According to DFT-r2SCAN, substitutional Rh on the B site in c-boron nitride has a Rh–N nearest-neighbour bond length for charge -1 of 1.91 Å, an off-center displacement of Rh (charge state -1) of 0.00 Å, a Rh–N nearest-neighbour bond length for charge -2 of 1.91 Å and an off-center displacement of Rh (charge state -2) of 0.10 Å.